DFT results

## clean InAs(001)-β2(2×4), reaction Al(CH3)3(g) → Al(CH3)2* + CH3* (dissociative adsorption; Al(CH3)2 goes to the As atom and CH3 to the In atom) at a threefold atom at the trench's edge and the dimer atom that it bears (bare In and bare As), 2.96 nm² cell
r2SCAN+rVV10 results
Al-As bond length of the newly formed bond in the product: 2.40 Å
C-In bond length of the newly formed bond in the product: 2.19 Å